First-principles data

At the r2SCAN level, monoclinic O8PbSiSn2 [P2] (remark: doubtful) shows a hole eff. mass (directional harmonic avg.) of 2.417 m0.